First-principles data

Calculations on AuInSbCl [Pmn21] with PBE+D3(BJ) yield a theoretical density of 8.117 g cm⁻³, an average distance from each atom to its closest neighbor of 2.598 Å, an a-axis length of 3.379 Å, a length of lattice vector b of 9.829 Å, a unit-cell parameter c of 5.778 Å and a ⟨d⟩ from the Sb site to its 4 NNs of 2.990 Å.
Calculations on Zr3Hf3N8 [Imm2] with GGA-PBE yield a theoretical density of 8.053 g cm⁻³, an average distance from each atom to its closest neighbor of 2.129 Å, an a-axis length of 6.441 Å, a length of lattice vector b of 6.465 Å, a unit-cell parameter c of 9.124 Å and a Hf-site bond distance averaged over the first neighbor shell of 2.181 Å.
Calculations on AlInGa2O6 [P-3m1] with GGA-PBEsol yield a theoretical density of 5.858 g cm⁻³, an average distance from each atom to its closest neighbor of 1.961 Å, an a-axis length of 3.211 Å, a unit-cell parameter c of 11.97 Å and a ⟨d⟩ from the Al site to its 6 NNs of 2.052 Å.
Calculations on BeO [Fm-3m] with GGA-PBE yield a theoretical density of 3.436 g cm⁻³, an average distance from each atom to its closest neighbor of 1.822 Å, an a-axis length of 3.643 Å and a shortest Be nearest-neighbor distance of 1.822 Å. Experimentally, BeO (wurtzite, P63mc) has a density of 3.01 g/cm³ (X-ray density).